Relaxed structures from a DFT study of Ni at the coincidence interface of Cu(111) with Ti(0001)

They can include metastable forms and reference structures, such as a clean host or a free molecule. Learned potentials proposed many of the starting structures, and made any amorphous part.

A periodic cell (Cu83NiTi36), relaxed in r2SCAN with the first 21 atoms held:
120
Lattice="7.5846 4.379 0 -7.5846 4.379 0 0 0 23.9018" pbc="T T T"
Ti -0.795 1.485 19.975
Ti -3.324 2.944 19.976
Ti 1.733 2.944 19.976
Ti -5.852 4.404 19.991
Ti -0.795 4.404 19.991
Ti 4.261 4.404 19.991
Ti -3.324 5.864 19.975
Ti 1.733 5.864 19.975
Ti -0.795 7.323 19.976
Cu -2.06 2.221 22.222
Cu 0.474 2.211 22.222
Cu 2.997 2.221 22.222
Cu -3.33 4.401 22.222
Cu 1.727 4.401 22.222
Cu 6.783 4.401 22.222
Cu -2.054 6.59 22.222
Cu 0.469 6.6 22.222
Cu 3.002 6.59 22.222
Cu -5.852 4.404 22.43
Cu -0.795 4.404 22.43
Cu 4.261 4.404 22.43
Cu -0.795 1.491 0.448
Cu -3.323 5.87 0.447
Cu 1.733 5.87 0.447
Cu 1.734 1.51 0.487
Cu -4.57 3.67 0.488
Cu -2.075 3.671 0.489
Cu 0.486 3.671 0.489
Cu 2.981 3.671 0.489
Cu 5.542 3.671 0.488
Cu -0.794 5.889 0.487
Cu 4.262 5.888 0.487
Cu 0.453 8.051 0.489
Cu 0.467 0.768 2.539
Cu -0.794 2.952 2.539
Cu 4.261 2.952 2.539
Cu -4.585 5.145 2.538
Cu -2.06 5.146 2.538
Cu 0.471 5.146 2.539
Cu 2.995 5.146 2.538
Cu 5.527 5.145 2.54
Cu 1.734 7.332 2.539
Cu -3.322 2.954 2.557
Cu 1.733 2.954 2.559
Cu -0.795 7.334 2.557
Cu -2.054 2.228 4.611
Cu 0.469 2.231 4.614
Cu 2.999 2.228 4.611
Cu -5.849 4.422 4.607
Cu -3.318 4.422 4.608
Cu -0.791 4.419 4.606
Cu 1.734 4.422 4.611
Cu 4.261 4.419 4.605
Cu 6.792 4.424 4.61
Cu -2.059 6.609 4.607
Cu 0.473 6.611 4.61
Cu 2.997 6.609 4.608
Cu -0.791 1.507 6.688
Cu 1.73 1.507 6.68
Cu -4.579 3.699 6.666
Cu -2.049 3.689 6.673
Cu 0.475 3.698 6.68
Cu 2.997 3.689 6.675
Cu 5.53 3.7 6.667
Cu -3.319 5.885 6.675
Cu -0.796 5.886 6.667
Cu 1.735 5.887 6.677
Cu 4.26 5.884 6.668
Cu 0.475 8.077 6.675
Cu -3.316 2.97 8.73
Cu 4.286 2.975 8.734
Cu -2.06 5.136 8.731
Cu 2.993 5.135 8.733
Cu -4.599 5.175 8.732
Cu 0.455 5.179 8.736
Cu 5.507 5.175 8.736
Cu -0.79 7.352 8.727
Cu 1.76 7.36 8.734
Cu 0.466 0.771 8.763
Cu -0.761 2.97 8.76
Cu 1.727 2.965 8.76
Cu -2 2.341 10.819
Cu 3.046 2.338 10.809
Cu -3.428 4.439 10.806
Cu 1.627 4.437 10.81
Cu 6.695 4.45 10.8
Cu -1.992 6.535 10.798
Cu 3.064 6.531 10.8
Cu 0.526 6.724 10.813
Ni 0.541 2.157 10.916
Cu -5.849 4.441 10.878
Cu -0.79 4.431 10.873
Cu 4.27 4.426 10.884
Ti 0.036 2.961 13.025
Ti -5.03 2.98 13.087
Ti 5.084 2.975 13.089
Ti -7.493 4.398 13.082
Ti -2.439 4.393 13.094
Ti 2.624 4.39 13.092
Ti -5.04 5.826 13.079
Ti 0.027 5.825 13.091
Ti 5.08 5.819 13.092
Ti -0.794 1.488 15.305
Ti -3.329 2.938 15.317
Ti 1.724 2.941 15.31
Ti -0.792 4.394 15.342
Ti -3.327 5.864 15.309
Ti 1.734 5.863 15.311
Ti -0.8 7.319 15.313
Ti -5.853 4.401 15.352
Ti 4.263 4.397 15.359
Ti -2.483 1.474 17.745
Ti 0.045 2.949 17.736
Ti 5.101 2.949 17.748
Ti -5.012 2.95 17.746
Ti -7.525 4.402 17.742
Ti -2.467 4.401 17.744
Ti 2.587 4.401 17.744
Ti -5.013 5.853 17.742
Ti 0.045 5.85 17.743

A periodic cell (Cu83NiTi36), relaxed in r2SCAN with the first 21 atoms held:
120
Lattice="7.5846 4.379 0 -7.5846 4.379 0 0 0 23.9018" pbc="T T T"
Ti -0.795 1.485 19.975
Ti -3.324 2.944 19.976
Ti 1.733 2.944 19.976
Ti -5.852 4.404 19.991
Ti -0.795 4.404 19.991
Ti 4.261 4.404 19.991
Ti -3.324 5.864 19.975
Ti 1.733 5.864 19.975
Ti -0.795 7.323 19.976
Cu -2.06 2.221 22.222
Cu 0.474 2.211 22.222
Cu 2.997 2.221 22.222
Cu -3.33 4.401 22.222
Cu 1.727 4.401 22.222
Cu 6.783 4.401 22.222
Cu -2.054 6.59 22.222
Cu 0.469 6.6 22.222
Cu 3.002 6.59 22.222
Cu -5.852 4.404 22.43
Cu -0.795 4.404 22.43
Cu 4.261 4.404 22.43
Cu -0.793 1.487 0.447
Cu -3.322 5.866 0.447
Cu 1.734 5.866 0.447
Cu 1.735 1.506 0.487
Cu -4.569 3.666 0.488
Cu -2.074 3.667 0.488
Cu 0.487 3.666 0.487
Cu 2.982 3.667 0.488
Cu 5.544 3.666 0.487
Cu -0.793 5.885 0.487
Cu 4.264 5.885 0.487
Cu 0.454 8.046 0.488
Cu 0.47 0.759 2.538
Cu -0.792 2.945 2.538
Cu 4.263 2.945 2.536
Cu -4.583 5.137 2.538
Cu -2.059 5.138 2.538
Cu 0.473 5.138 2.538
Cu 2.998 5.139 2.536
Cu 5.53 5.137 2.537
Cu 1.735 7.324 2.538
Cu -3.32 2.947 2.557
Cu 1.736 2.948 2.557
Cu -0.793 7.326 2.557
Cu -2.05 2.216 4.608
Cu 0.473 2.219 4.609
Cu 3.003 2.217 4.609
Cu -5.846 4.409 4.607
Cu -3.318 4.41 4.609
Cu -0.79 4.409 4.603
Cu 1.739 4.414 4.607
Cu 4.267 4.409 4.601
Cu 6.796 4.411 4.608
Cu -2.058 6.597 4.607
Cu 0.475 6.598 4.61
Cu 3 6.599 4.608
Cu -0.783 1.49 6.681
Cu 1.737 1.49 6.675
Cu -4.578 3.685 6.675
Cu -2.049 3.676 6.666
Cu 0.481 3.686 6.666
Cu 3.007 3.679 6.665
Cu 5.535 3.684 6.665
Cu -3.32 5.869 6.682
Cu -0.794 5.87 6.666
Cu 1.74 5.876 6.681
Cu 4.266 5.869 6.665
Cu 0.479 8.057 6.675
Cu -3.312 2.951 8.727
Cu -0.76 2.959 8.733
Cu 1.743 2.954 8.727
Cu 4.29 2.958 8.732
Cu -2.059 5.117 8.732
Cu 3 5.122 8.731
Cu 0.459 5.161 8.733
Cu 5.518 5.157 8.732
Cu -0.787 7.33 8.727
Cu 0.482 0.736 8.754
Cu -4.606 5.151 8.756
Cu 1.763 7.35 8.756
Cu 0.546 2.128 10.807
Cu -1.995 2.318 10.806
Cu 3.056 2.308 10.802
Cu -3.427 4.411 10.809
Cu 1.637 4.415 10.8
Cu 6.705 4.416 10.797
Cu -1.99 6.511 10.8
Cu 3.06 6.521 10.796
Cu 0.533 6.705 10.813
Cu -0.784 4.412 10.881
Cu 4.272 4.412 10.88
Ni -5.841 4.412 11.012
Ti -5.035 3.001 13.069
Ti 0.027 2.984 13.087
Ti 5.083 2.986 13.086
Ti -7.469 4.394 13.073
Ti -2.43 4.397 13.091
Ti 2.627 4.396 13.089
Ti -5.044 5.807 13.071
Ti 0.023 5.822 13.09
Ti 5.078 5.821 13.088
Ti -0.795 1.482 15.303
Ti -3.328 2.941 15.309
Ti 1.734 2.94 15.309
Ti -3.327 5.866 15.303
Ti 1.736 5.867 15.303
Ti -0.797 7.324 15.309
Ti -5.85 4.401 15.362
Ti -0.793 4.401 15.359
Ti 4.263 4.402 15.361
Ti -2.481 1.476 17.743
Ti -5.009 2.948 17.745
Ti 0.047 2.948 17.745
Ti 5.103 2.948 17.744
Ti -7.528 4.402 17.744
Ti -2.471 4.402 17.744
Ti 2.585 4.402 17.743
Ti -5.009 5.856 17.744
Ti 0.047 5.855 17.744

A periodic cell (Cu83NiTi36), relaxed in r2SCAN with the first 21 atoms held:
120
Lattice="7.5846 4.379 0 -7.5846 4.379 0 0 0 23.9018" pbc="T T T"
Ti -0.795 1.485 19.975
Ti -3.324 2.944 19.976
Ti 1.733 2.944 19.976
Ti -5.852 4.404 19.991
Ti -0.795 4.404 19.991
Ti 4.261 4.404 19.991
Ti -3.324 5.864 19.975
Ti 1.733 5.864 19.975
Ti -0.795 7.323 19.976
Cu -2.06 2.221 22.222
Cu 0.474 2.211 22.222
Cu 2.997 2.221 22.222
Cu -3.33 4.401 22.222
Cu 1.727 4.401 22.222
Cu 6.783 4.401 22.222
Cu -2.054 6.59 22.222
Cu 0.469 6.6 22.222
Cu 3.002 6.59 22.222
Cu -5.852 4.404 22.43
Cu -0.795 4.404 22.43
Cu 4.261 4.404 22.43
Cu -0.794 1.487 0.447
Cu -3.322 5.865 0.447
Cu 1.735 5.866 0.447
Cu 1.735 1.505 0.487
Cu -4.569 3.666 0.487
Cu -2.074 3.667 0.488
Cu 0.487 3.666 0.487
Cu 2.982 3.667 0.488
Cu 5.544 3.666 0.487
Cu -0.792 5.885 0.486
Cu 4.263 5.885 0.487
Cu 0.454 8.046 0.488
Cu 0.47 0.759 2.537
Cu -0.792 2.944 2.537
Cu 4.264 2.944 2.537
Cu -4.583 5.138 2.537
Cu -2.057 5.138 2.537
Cu 0.473 5.137 2.537
Cu 2.998 5.138 2.537
Cu 5.529 5.137 2.537
Cu 1.736 7.325 2.537
Cu -3.32 2.947 2.556
Cu 1.736 2.947 2.556
Cu -0.792 7.326 2.556
Cu -2.052 2.217 4.607
Cu 0.473 2.219 4.608
Cu 3.005 2.218 4.608
Cu -5.845 4.412 4.605
Cu -3.316 4.411 4.606
Cu -0.787 4.407 4.605
Cu 1.74 4.411 4.608
Cu 4.265 4.407 4.605
Cu 6.795 4.411 4.606
Cu -2.055 6.598 4.606
Cu 0.477 6.597 4.607
Cu 3.001 6.598 4.606
Cu -0.789 1.49 6.675
Cu 1.738 1.497 6.675
Cu -4.576 3.686 6.667
Cu -2.047 3.675 6.667
Cu 0.486 3.68 6.675
Cu 3.001 3.673 6.675
Cu 5.534 3.683 6.666
Cu -3.314 5.869 6.675
Cu -0.789 5.869 6.666
Cu 1.742 5.872 6.675
Cu 4.263 5.869 6.667
Cu 0.479 8.058 6.666
Cu 0.479 0.749 8.728
Cu -3.313 2.95 8.727
Cu -0.753 2.958 8.733
Ni 1.744 2.95 8.722
Cu 4.28 2.958 8.73
Cu -2.055 5.119 8.731
Cu 0.466 5.145 8.729
Cu 2.995 5.109 8.732
Cu -4.601 5.166 8.732
Cu 5.516 5.155 8.732
Cu -0.785 7.329 8.726
Cu 1.764 7.338 8.732
Cu 0.548 2.135 10.786
Cu -1.993 2.32 10.808
Cu 3.054 2.323 10.793
Cu -3.424 4.414 10.801
Cu 1.635 4.405 10.786
Cu 6.697 4.415 10.801
Cu -1.991 6.513 10.801
Cu 3.069 6.506 10.802
Cu 0.532 6.693 10.807
Cu -5.843 4.409 10.879
Cu -0.785 4.414 10.879
Cu 4.275 4.41 10.88
Ti -5.033 2.983 13.086
Ti 0.024 2.978 13.081
Ti 5.081 2.982 13.089
Ti -7.49 4.397 13.092
Ti -2.432 4.398 13.089
Ti 2.62 4.4 13.084
Ti -5.03 5.823 13.084
Ti 0.023 5.822 13.092
Ti 5.079 5.821 13.088
Ti -0.797 1.486 15.309
Ti -3.327 2.942 15.312
Ti 1.729 2.942 15.309
Ti -3.325 5.863 15.309
Ti 1.733 5.864 15.309
Ti -0.799 7.321 15.314
Ti -5.851 4.403 15.356
Ti -0.795 4.399 15.356
Ti 4.258 4.401 15.356
Ti -2.484 1.474 17.744
Ti -5.011 2.95 17.744
Ti 0.046 2.949 17.744
Ti 5.102 2.95 17.745
Ti -7.526 4.401 17.744
Ti -2.469 4.401 17.744
Ti 2.587 4.401 17.743
Ti -5.012 5.854 17.743
Ti 0.044 5.854 17.744

A periodic cell (Cu83NiTi36), relaxed in r2SCAN with the first 21 atoms held:
120
Lattice="7.5846 4.379 0 -7.5846 4.379 0 0 0 23.9018" pbc="T T T"
Ti -0.795 1.485 19.975
Ti -3.324 2.944 19.976
Ti 1.733 2.944 19.976
Ti -5.852 4.404 19.991
Ti -0.795 4.404 19.991
Ti 4.261 4.404 19.991
Ti -3.324 5.864 19.975
Ti 1.733 5.864 19.975
Ti -0.795 7.323 19.976
Cu -2.06 2.221 22.222
Cu 0.474 2.211 22.222
Cu 2.997 2.221 22.222
Cu -3.33 4.401 22.222
Cu 1.727 4.401 22.222
Cu 6.783 4.401 22.222
Cu -2.054 6.59 22.222
Cu 0.469 6.6 22.222
Cu 3.002 6.59 22.222
Cu -5.852 4.404 22.43
Cu -0.795 4.404 22.43
Cu 4.261 4.404 22.43
Cu -0.797 1.488 0.446
Cu -3.325 5.868 0.446
Cu 1.731 5.867 0.446
Cu 1.732 1.507 0.486
Cu -4.572 3.667 0.487
Cu -2.078 3.669 0.487
Cu 0.484 3.668 0.487
Cu 2.979 3.668 0.487
Cu 5.54 3.668 0.487
Cu -0.796 5.886 0.487
Cu 4.26 5.886 0.487
Cu 0.451 8.047 0.487
Cu 0.463 0.762 2.536
Cu -0.799 2.948 2.536
Cu 4.258 2.948 2.537
Cu -4.589 5.14 2.536
Cu -2.065 5.141 2.536
Cu 0.467 5.14 2.537
Cu 2.991 5.14 2.536
Cu 5.523 5.14 2.537
Cu 1.73 7.327 2.537
Cu -3.327 2.949 2.556
Cu 1.73 2.95 2.555
Cu -0.798 7.329 2.555
Cu -2.061 2.222 4.608
Cu 0.463 2.224 4.606
Cu 2.996 2.221 4.606
Cu -5.854 4.413 4.601
Cu -3.324 4.415 4.608
Cu -0.799 4.413 4.603
Cu 1.728 4.414 4.608
Cu 4.258 4.413 4.602
Cu 6.787 4.418 4.608
Cu -2.064 6.603 4.606
Cu 0.467 6.601 4.607
Cu 2.991 6.601 4.606
Cu -0.8 1.504 6.681
Cu 1.725 1.496 6.664
Cu -4.587 3.689 6.666
Cu -2.056 3.68 6.672
Cu 0.461 3.687 6.672
Cu 2.993 3.681 6.665
Cu 5.524 3.693 6.667
Cu -3.326 5.876 6.676
Cu -0.804 5.877 6.666
Cu 1.726 5.875 6.676
Cu 4.251 5.875 6.666
Cu 0.467 8.064 6.665
Cu 0.45 0.757 8.726
Cu -3.319 2.96 8.725
Ni -0.785 2.965 8.719
Cu 1.714 2.96 8.723
Cu 4.276 2.966 8.731
Cu -2.065 5.115 8.73
Cu 0.44 5.15 8.732
Cu 2.986 5.124 8.731
Cu -4.612 5.164 8.731
Cu 5.509 5.173 8.733
Cu -0.799 7.337 8.727
Cu 1.748 7.345 8.73
Cu 0.507 2.148 10.775
Cu -2.011 2.331 10.794
Cu 3.037 2.33 10.805
Cu -3.438 4.423 10.807
Cu 1.624 4.424 10.809
Cu 6.679 4.42 10.807
Cu -2.006 6.51 10.796
Cu 3.054 6.518 10.796
Cu 0.517 6.706 10.807
Cu -5.86 4.425 10.879
Cu -0.795 4.408 10.864
Cu 4.261 4.417 10.88
Ti -2.497 1.445 13.088
Ti -5.021 2.984 13.085
Ti 0.038 2.982 13.075
Ti 5.093 2.985 13.084
Ti -7.483 4.392 13.094
Ti -2.422 4.393 13.09
Ti 2.633 4.399 13.093
Ti -5.022 5.82 13.09
Ti 0.032 5.819 13.091
Ti -0.789 1.489 15.307
Ti -3.323 2.941 15.313
Ti 1.734 2.94 15.311
Ti -3.316 5.866 15.307
Ti 1.739 5.868 15.31
Ti -0.794 7.318 15.315
Ti -5.843 4.4 15.358
Ti -0.785 4.397 15.356
Ti 4.272 4.4 15.358
Ti -2.479 1.475 17.743
Ti -5.008 2.95 17.745
Ti 0.049 2.949 17.745
Ti 5.104 2.949 17.745
Ti -7.523 4.402 17.744
Ti -2.467 4.402 17.744
Ti 2.59 4.402 17.744
Ti -5.008 5.853 17.744
Ti 0.048 5.853 17.744

A periodic cell (Cu84NiTi36), relaxed in r2SCAN with the first 21 atoms held:
121
Lattice="7.5846 4.379 0 -7.5846 4.379 0 0 0 23.9018" pbc="T T T"
Ti -0.795 1.485 19.975
Ti -3.324 2.944 19.976
Ti 1.733 2.944 19.976
Ti -5.852 4.404 19.991
Ti -0.795 4.404 19.991
Ti 4.261 4.404 19.991
Ti -3.324 5.864 19.975
Ti 1.733 5.864 19.975
Ti -0.795 7.323 19.976
Cu -2.06 2.221 22.222
Cu 0.474 2.211 22.222
Cu 2.997 2.221 22.222
Cu -3.33 4.401 22.222
Cu 1.727 4.401 22.222
Cu 6.783 4.401 22.222
Cu -2.054 6.59 22.222
Cu 0.469 6.6 22.222
Cu 3.002 6.59 22.222
Cu -5.852 4.404 22.43
Cu -0.795 4.404 22.43
Cu 4.261 4.404 22.43
Cu -0.783 1.485 0.437
Cu -3.311 5.863 0.434
Cu 1.746 5.863 0.433
Cu 1.745 1.504 0.475
Cu -4.558 3.663 0.474
Cu -2.064 3.665 0.477
Cu 0.497 3.664 0.475
Cu 2.991 3.662 0.477
Cu 5.554 3.665 0.476
Cu -0.782 5.885 0.477
Cu 4.275 5.882 0.476
Cu 0.463 8.044 0.478
Cu 0.486 0.755 2.521
Cu -3.3 2.941 2.533
Cu -0.776 2.942 2.52
Cu 1.75 2.942 2.534
Cu 4.283 2.94 2.515
Cu -4.566 5.132 2.514
Cu -2.04 5.136 2.517
Cu 0.492 5.137 2.515
Cu 3.017 5.13 2.514
Cu 5.55 5.133 2.523
Cu -0.774 7.326 2.54
Cu 1.755 7.317 2.514
Cu -2.026 2.211 4.587
Cu 0.491 2.214 4.583
Cu 3.026 2.212 4.569
Cu -5.824 4.399 4.571
Cu -3.294 4.402 4.569
Cu -0.764 4.41 4.574
Cu 1.76 4.404 4.572
Cu 4.296 4.399 4.575
Cu 6.822 4.408 4.597
Cu -2.025 6.596 4.579
Cu 0.504 6.597 4.582
Cu 3.03 6.582 4.57
Cu 1.765 1.477 6.615
Cu -4.55 3.65 6.609
Cu -2.009 3.678 6.624
Cu 0.505 3.679 6.633
Cu 3.029 3.683 6.617
Cu -3.283 5.865 6.606
Cu -0.736 5.882 6.64
Cu 1.776 5.859 6.632
Cu 4.304 5.853 6.636
Cu -0.754 1.49 6.67
Cu 5.575 3.678 6.653
Cu 0.508 8.053 6.658
Cu 4.264 2.965 8.635
Cu -4.541 5.072 8.604
Cu -1.977 5.167 8.628
Cu 0.516 0.709 8.726
Cu 1.785 2.908 8.654
Cu -3.238 2.959 8.656
Cu -0.695 2.963 8.732
Cu 0.548 5.121 8.711
Cu 3.032 5.161 8.721
Cu 5.544 5.173 8.727
Cu 1.756 7.279 8.706
Cu -0.767 7.344 8.774
Cu 2.947 1.941 10.652
Cu -3.095 4.466 10.655
Cu -2.247 6.73 10.705
Cu -5.379 3.982 10.816
Cu -0.686 5.015 10.833
Cu -3.639 2.118 10.911
Cu 1.177 3.572 10.922
Cu 3.651 4.15 10.869
Cu 1.711 5.847 10.882
Cu 0.576 1.302 11.048
Cu -1.372 2.743 11.024
Cu 5.952 4.708 11.034
Ni 0.043 7.444 11.17
Ti 2.527 1.489 13.073
Ti -5.042 2.937 13.108
Ti 5.098 2.979 13.106
Ti -2.485 4.378 13.075
Ti 2.541 4.421 13.13
Ti 0.032 5.891 13.112
Ti 0.012 0.013 13.18
Ti -2.509 1.494 13.168
Ti 0.028 2.942 13.174
Ti -0.826 4.41 15.349
Ti -3.345 5.864 15.31
Ti -0.823 1.492 15.394
Ti 1.728 2.936 15.361
Ti -3.348 2.962 15.356
Ti -5.855 4.422 15.354
Ti 4.249 4.401 15.361
Ti 1.71 5.875 15.356
Ti -0.828 7.311 15.389
Ti -2.467 4.411 17.746
Ti -5.018 5.844 17.748
Ti -2.501 1.468 17.762
Ti -5.029 2.961 17.754
Ti 0.034 2.965 17.759
Ti 5.08 2.957 17.753
Ti -7.52 4.403 17.758
Ti 2.589 4.408 17.758
Ti 0.034 5.842 17.759

A periodic cell (Cu84NiTi36), relaxed in r2SCAN with the first 21 atoms held:
121
Lattice="7.5846 4.379 0 -7.5846 4.379 0 0 0 23.9018" pbc="T T T"
Ti -0.795 1.485 19.975
Ti -3.324 2.944 19.976
Ti 1.733 2.944 19.976
Ti -5.852 4.404 19.991
Ti -0.795 4.404 19.991
Ti 4.261 4.404 19.991
Ti -3.324 5.864 19.975
Ti 1.733 5.864 19.975
Ti -0.795 7.323 19.976
Cu -2.06 2.221 22.222
Cu 0.474 2.211 22.222
Cu 2.997 2.221 22.222
Cu -3.33 4.401 22.222
Cu 1.727 4.401 22.222
Cu 6.783 4.401 22.222
Cu -2.054 6.59 22.222
Cu 0.469 6.6 22.222
Cu 3.002 6.59 22.222
Cu -5.852 4.404 22.43
Cu -0.795 4.404 22.43
Cu 4.261 4.404 22.43
Cu -0.794 1.486 0.432
Cu -3.322 5.865 0.436
Cu 1.734 5.865 0.436
Cu 1.736 1.505 0.477
Cu -4.57 3.665 0.476
Cu -2.076 3.666 0.478
Cu 0.488 3.665 0.477
Cu 2.981 3.666 0.477
Cu 5.543 3.664 0.477
Cu -0.793 5.884 0.476
Cu 4.262 5.885 0.477
Cu 0.453 8.044 0.478
Cu 0.468 0.758 2.514
Cu -3.323 2.947 2.537
Cu -0.793 2.943 2.514
Cu 1.737 2.946 2.537
Cu 4.263 2.943 2.52
Cu -4.583 5.136 2.52
Cu -2.06 5.136 2.52
Cu 0.473 5.136 2.519
Cu 2.997 5.137 2.519
Cu 5.529 5.136 2.514
Cu -0.794 7.322 2.537
Cu 1.734 7.322 2.518
Cu -2.055 2.217 4.573
Cu 0.472 2.216 4.572
Cu 3.005 2.216 4.586
Cu -5.851 4.408 4.573
Cu -3.321 4.411 4.585
Cu -0.791 4.403 4.573
Cu 1.74 4.41 4.583
Cu 4.268 4.408 4.573
Cu 6.792 4.407 4.573
Cu -2.059 6.593 4.585
Cu 0.474 6.591 4.583
Cu 2.996 6.597 4.583
Cu -0.79 1.489 6.622
Cu 1.739 1.49 6.629
Cu -4.593 3.689 6.634
Cu -2.057 3.677 6.63
Cu 0.481 3.677 6.627
Cu 3.019 3.681 6.634
Cu 5.534 3.675 6.63
Cu -0.795 5.85 6.635
Cu 4.263 5.872 6.627
Cu 0.471 8.05 6.627
Cu -3.318 5.867 6.664
Cu 1.738 5.867 6.654
Cu 0.474 0.746 8.667
Cu -3.351 2.966 8.666
Cu -0.779 2.954 8.668
Cu 1.773 2.966 8.667
Cu 4.303 2.953 8.728
Cu -2.067 5.104 8.727
Cu 0.464 5.132 8.708
Cu 3.013 5.13 8.707
Cu 5.522 5.143 8.668
Cu -4.604 5.165 8.727
Cu -0.788 7.287 8.667
Cu 1.74 7.339 8.708
Cu 0.581 2.223 10.658
Cu -2.112 2.308 10.658
Cu 6.75 4.315 10.658
Cu 3.074 2.333 10.822
Cu -3.449 4.414 10.821
Cu 1.674 4.432 10.778
Cu -1.987 6.479 10.818
Cu 3.018 6.528 10.777
Cu 0.531 6.645 10.781
Cu -5.871 4.434 10.851
Cu -0.794 4.37 10.851
Cu 4.306 4.42 10.851
Ni -0.795 1.49 12.409
Ti 2.445 1.446 13.107
Ti -4.959 3.085 13.088
Ti 5.145 3.083 13.103
Ti 0.294 3.294 13.104
Ti -2.367 4.298 13.106
Ti 2.68 4.291 13.092
Ti -0.088 5.836 13.092
Ti 4.684 5.892 13.11
Ti 0.237 8.406 13.107
Ti -0.791 1.488 15.069
Ti -3.319 5.864 15.246
Ti 1.739 5.865 15.25
Ti 1.772 2.931 15.471
Ti -3.333 2.985 15.468
Ti -5.843 4.414 15.454
Ti -0.806 4.399 15.451
Ti 4.271 4.387 15.454
Ti -0.825 7.295 15.466
Ti 0.044 0.071 17.727
Ti -2.436 1.463 17.727
Ti 0.01 2.913 17.728
Ti -5.047 2.927 17.752
Ti 5.062 2.927 17.762
Ti -2.469 4.447 17.762
Ti 2.585 4.443 17.752
Ti -4.972 5.83 17.762
Ti 0.083 5.834 17.75

A slab (Cu84NiTi36, net moment 7.1 μB), relaxed in r2SCAN with the first 21 atoms held:
121
Lattice="7.5846 4.379 0 -7.5846 4.379 0 0 0 34.55" pbc="T T F"
Ti -0.796 1.485 13.37
Ti -3.325 2.944 13.371
Ti 1.732 2.944 13.371
Ti -5.853 4.404 13.387
Ti -0.796 4.404 13.387
Ti 4.26 4.404 13.387
Ti -3.324 5.863 13.37
Ti 1.732 5.863 13.37
Ti -0.796 7.323 13.371
Cu -2.06 2.221 15.617
Cu 0.474 2.211 15.617
Cu 2.997 2.221 15.617
Cu -3.33 4.401 15.617
Cu 1.726 4.401 15.617
Cu 6.783 4.401 15.617
Cu -2.054 6.59 15.617
Cu 0.468 6.6 15.617
Cu 3.002 6.59 15.617
Cu -5.853 4.404 15.825
Cu -0.796 4.404 15.825
Cu 4.26 4.404 15.825
Ni 0.906 1.468 4.857
Ti 0.053 0.038 6.532
Ti -2.452 1.486 6.477
Ti 2.561 1.485 6.537
Ti 0.059 2.922 6.525
Ti -5.028 2.974 6.469
Ti -2.479 4.41 6.481
Ti 2.556 4.376 6.473
Ti 0.039 5.864 6.483
Ti -2.475 7.311 6.483
Ti -0.805 1.484 8.736
Ti -3.328 2.945 8.668
Ti 1.735 2.952 8.737
Ti -5.849 4.393 8.735
Ti -0.805 4.415 8.697
Ti 4.26 4.4 8.666
Ti -3.302 5.861 8.706
Ti 1.735 5.864 8.668
Ti -0.806 7.305 8.705
Ti -2.494 1.468 11.147
Ti -5.017 2.958 11.146
Ti 0.039 2.958 11.147
Ti 5.094 2.961 11.141
Ti -7.518 4.402 11.149
Ti -2.463 4.398 11.14
Ti 2.595 4.404 11.147
Ti -5.019 5.846 11.148
Ti 0.041 5.846 11.14
Cu -0.792 1.486 17.743
Cu -3.32 5.865 17.743
Cu 1.736 5.865 17.743
Cu 1.736 1.506 17.784
Cu -4.568 3.666 17.784
Cu -2.073 3.667 17.786
Cu 0.488 3.666 17.784
Cu 2.983 3.667 17.786
Cu 5.544 3.666 17.784
Cu -0.792 5.885 17.785
Cu 4.264 5.885 17.784
Cu 0.455 8.045 17.786
Cu 0.47 0.758 19.836
Cu -0.792 2.943 19.836
Cu 4.265 2.943 19.835
Cu -4.582 5.137 19.835
Cu -2.058 5.137 19.836
Cu 0.474 5.137 19.835
Cu 2.999 5.137 19.836
Cu 5.53 5.137 19.835
Cu 1.737 7.322 19.835
Cu -3.32 2.947 19.853
Cu 1.736 2.947 19.853
Cu -0.792 7.326 19.853
Cu -2.055 2.216 21.907
Cu 0.471 2.216 21.906
Cu 3.001 2.216 21.907
Cu -5.849 4.406 21.902
Cu -3.321 4.407 21.907
Cu -0.792 4.406 21.902
Cu 1.736 4.407 21.907
Cu 4.264 4.406 21.902
Cu 6.792 4.407 21.907
Cu -2.058 6.595 21.906
Cu 0.473 6.595 21.907
Cu 2.999 6.595 21.906
Cu -0.789 1.488 23.972
Cu 1.739 1.488 23.97
Cu -4.582 3.678 23.971
Cu -2.053 3.678 23.97
Cu 0.474 3.678 23.97
Cu 3.003 3.678 23.97
Cu 5.531 3.678 23.97
Cu -3.317 5.867 23.972
Cu -0.789 5.867 23.97
Cu 1.739 5.867 23.972
Cu 4.267 5.867 23.97
Cu 0.475 8.057 23.97
Cu 0.478 0.76 26.03
Cu -3.315 2.95 26.03
Cu -0.786 2.95 26.03
Cu 1.742 2.95 26.03
Cu 4.27 2.95 26.03
Cu -4.579 5.139 26.03
Cu -2.05 5.139 26.03
Cu 0.478 5.139 26.03
Cu 3.006 5.139 26.03
Cu 5.534 5.139 26.03
Cu -0.787 7.329 26.03
Cu 1.742 7.329 26.03
Cu -2.051 2.22 28.072
Cu 0.477 2.22 28.072
Cu 3.006 2.22 28.072
Cu -5.843 4.409 28.072
Cu -3.315 4.409 28.072
Cu -0.787 4.409 28.072
Cu 1.742 4.409 28.072
Cu 4.27 4.409 28.072
Cu 6.798 4.409 28.072
Cu -2.051 6.598 28.072
Cu 0.477 6.599 28.072
Cu 3.006 6.598 28.072
